DFT results

With DFT-r2SCAN, we obtain for SrAgGa2Sn (Imm2) a unscreened plasma energy of free electrons of 4.35 eV, a least unscreened plasma energy over polarisations of 3.46 eV, a lowest plasmon of 12.35 eV, a sunlight absorbed by an opaque piece of 42 %, a daylight through a 10 nm film of 17 % and a width of hyperbolic range of 0.00 eV.
With r2SCAN+rVV10, we obtain for Mg10AuBi4 (I4/m) a unscreened plasma energy of free electrons of 3.16 eV, a least unscreened plasma energy over polarisations of 3.10 eV, a lowest plasmon of 0.83 eV, a width of clear window above plasmon of 0.00 eV, a sunlight absorbed by an opaque piece of 53 % and a daylight through a 10 nm film of 22 %.
With DFT-r2SCAN, we obtain for Ba3Pt4Zn2In2 (P-3m1) a unscreened plasma energy of free electrons of 3.50 eV, a least unscreened plasma energy over polarisations of 2.53 eV, a lowest plasmon of 6.57 eV, a plasmonic quality −ε1/ε2 at 633 nm of 0.27, a sunlight absorbed by an opaque piece of 44 % and a daylight through a 10 nm film of 32 %.
With DFT-r2SCAN, we obtain for Rh2SiSb (Pmc21) a unscreened plasma energy of free electrons of 3.68 eV, a least unscreened plasma energy over polarisations of 2.67 eV, a lowest plasmon of 19.65 eV, a sunlight absorbed by an opaque piece of 52 %, a daylight through a 10 nm film of 20 % and a width of hyperbolic range of 0.18 eV.